DFT results

compound & space group & case & method & mean distance to the nearest neighbour [Å] & distance between the film's outermost nuclei [Å] & shortest distance between two atoms [Å] \\
\hline
HfSnO$_4$ & Cmmm, no. 65 & (100) slab, 10.2 Å slab & DFT (PBEsol) & 2.019 & 9.324 & 1.962 \\